First-principles data

1. AgInSe₂ (No. 38): HSE06 theoretical band gap 0.00 eV [lab value: AgInSe2 (chalcopyrite, I-42d): band gap = 1.2 eV (direct)]